crystal  space group  case  method  remark  isotropic part of the ²⁹Si hyperfine tensor [MHz]  axial spin-dipolar term b of the ²⁹Si A-tensor (A∥ = a_iso + 2b) [MHz]
diamond cubic Si  Fd-3m  substitutional gold neighboring substitutional sulfur, charge +1, spin 1, about C3v symmetry, nucleus: Si with 4 Si at 2.35 to 2.36 Å, 5.93 Å from the atom with the most spin, mean of 6 alike  r2SCAN on HSE06 geometries  the ground state is unsure; the isotropic part lacks core polarization  -13.1  -2.39
β-Si3N4  P6_3/m  selenium incorporated on the nitrogen sublattice, charge +2, spin 1/2, on the N site with 3 Si at a mean 1.73 Å, about C3h symmetry, nucleus: Si with 4 N at 1.72 to 1.74 Å, 4.4 Å from the atom with the most spin, mean of 6 alike  PBEsol on HSE06 geometries  the isotropic part lacks core polarization  0.42  -0.12
4H-SiC  -  boron incorporated on the carbon sublattice neighboring scandium incorporated on the silicon sublattice, 4H polytype, charge -1, spin 1/2, on the hexagonal site of C and the quasi-cubic site of Si, about Cs symmetry, nucleus: Si with 4 C at 1.86 to 1.89 Å, 4.52 Å from the atom with the most spin, mean of 2 alike  DD-PBE0 on HSE06 geometries  the isotropic part lacks core polarization  -15.7  -2.30
θ-Al2O3  -  silicon incorporated on the aluminum sublattice neighboring silicon incorporated on the aluminum sublattice, charge +1, spin 1/2, on the Al site with 4 O at a mean 1.77 Å and the Al site with 4 O at a mean 1.77 Å, about Cs symmetry, nucleus: Si with 4 O at 1.67 to 1.73 Å, part of the defect and with the most spin, mean of 2 alike  r2SCAN on HSE06 geometries  this charge is never the stable one; the isotropic part lacks core polarization  -311  -26.1
zinc-blende Si0.5Ge0.5  F-43m  palladium incorporated on the silicon sublattice, an ordered alloy, charge +1, spin 1/2, about C3v symmetry, nucleus: Si with 4 Ge at 2.40 Å, 10.02 Å from the atom with the most spin, mean of 3 alike  PBEsol on HSE06 geometries  sensitive to the k-mesh; rough, as it's sensitive to the k-mesh; the isotropic part lacks core polarization  -3.49  -1.22
α-quartz SiO2  P3221  Ge on Si's site next to interstitial Li, charge 0, spin 1/2, about C1 symmetry, nucleus: Si with 4 O at 1.61 to 1.63 Å, 3.3 Å from the atom with the most spin  PBEsol on HSE06 geometries  this charge is never the stable one; the isotropic part lacks core polarization  -14.2  -0.71
HfSiO4  I4_1/amd  fluorine incorporated on the oxygen sublattice neighboring a hydrogen interstitial defect, charge +1, spin 1/2, about C1 symmetry, nucleus: Si with 3 O at 1.60 to 1.61 Å and 1 F at 1.70 Å, 1.98 Å from the atom with the most spin  DD-PBE0 on HSE06 geometries  this charge is never the stable one; the isotropic part lacks core polarization  23.9  -3.51
monoclinic HfO2  P21/c  Si on Hf's site next to W on Hf's site, charge 0, spin 1, about C1 symmetry, nucleus: Si with 4 O at 1.65 to 1.72 Å, part of the defect, 3.65 Å from the atom with the most spin  DD-PBE0 on HSE06 geometries  the isotropic part lacks core polarization  -10.4  -0.58